Calculated properties

Q: What does HSE06 give for ZrAuGa (F-43m, no. 216) (uniaxially strained by +1.5% along [001])?
A: The calculated bandgap energy is 0.88 eV.